First-principles data

* Cd2SnGeAs4 (space group I-42m), +3% shear strain between [110] and [001]: LDA electronic DOS in a window of about ±0.2 eV centered on the Fermi energy 0.122 states/eV per atom
* BaLaTi2S5 (space group P4/mmm): WC electronic DOS in a window of about ±0.2 eV centered on the Fermi energy 0.434 states/eV per atom
* Sc4AsTe4 (space group C2/m): rVV10 electronic DOS in a window of about ±0.2 eV centered on the Fermi energy 0.355 states/eV per atom
* CoNiW2P4 (space group P-3m1), under 1.5 GPa pressure: LDA electronic DOS in a window of about ±0.2 eV centered on the Fermi energy 0.306 states/eV per atom
* NpCuSbO (space group P4/nmm): r2SCAN electronic DOS in a window of about ±0.2 eV centered on the Fermi energy 0.741 states/eV per atom, spin polarization P close to the Fermi level 74.32 %, highest spin magnetic moment among all atomic sites 3.483 Bohr magnetons
* MoSeTe (space group C2/m): optB88-vdW electronic DOS in a window of about ±0.2 eV centered on the Fermi energy 0.423 states/eV per atom
* AuBi (space group P63/mmc): r2SCAN+SOC electronic DOS in a window of about ±0.2 eV centered on the Fermi energy 0.411 states/eV per atom
* HfV3Mg2C2 (space group P3m1): LDA (remark: doubtful: the average over energy may be far from the value at the Fermi level itself, and can even change the other way) electronic DOS in a window of about ±0.2 eV centered on the Fermi energy 0.754 states/eV per atom